Task: estimate the LDA on r2SCAN+rVV10 geometries result for an unsupported (101) nanosheet comprising 6 cationic layers of t-ZrO2 (P42/nmc) (indexed on a 3.6 × 3.6 × 5.2 Å cell, with 2 H2O taken up on each face, doped with 1 Ti for Zr per 45 Å² cell, dopants in the middle layers) (remark: not checked against measurements).
Answer: E_sol (from rutile TiO2, releasing m-ZrO2) 0.315 eV per Ti